Simulation summary

Formula; System; Theory; Remark; Result
N_O with added H near the a-Al2O3/a-InGaZnO4 interface; in the amorphous InGaZnO4, 2.7 Å away from interface 2; HSE; "one site in one model; shallow levels aren't counted; includes a wider rearrangement of the stack; its depth differs with its charge"; "lowest-formation-energy charge state with the Fermi level at the valence band edge of amorphous InGaZnO4 4 e; equilibrium charge state at EF = EC in a-InGaZnO4 0.00 e"
dissociative attachment process e + TeHF → H + TeF⁻ in the gas phase; -; B2GP-PLYP-D3(BJ)//ωB97X-D3(BJ); not checked against measurements; thermochemical threshold Eth(0 K) 0.45 eV
free-standing Hf0.5Zr0.5O2 slab (parent phase: polar orthorhombic Pca21, orientation: (001), cation layers: 2); polar axis along c, alternating Hf and Zr planes, 1 OH⁻ adsorbed on the positive surface and 1 H⁺ on the negative surface per 26 Å² cell; one-shot HSE06 on r²SCAN+rVV10 orbitals and geometries; "not checked against measurements; it may have no barrier to the lower form; sensitive to the arrangement of H; only metastable; the k-mesh can miss a band edge"; "electron affinity of the P+ face measured from the bulk EC 1.91 eV; E_vac − E_CBM(bulk) at the negative polar face 1.53 eV"
Al atom inserted into amorphous Na2Si2O5; +1 charge state, Fermi level at the middle of the gap, averaged over supercells using the most stable site in each; r²SCAN+rVV10 on r²SCAN geometries; "not checked against measurements; a learned potential made the glass; charge or spin leaves the guest in some cells"; "insertion energy relative to bulk Al -1.51 eV; solution energy with a gas-phase Al atom as reference -5.25 eV"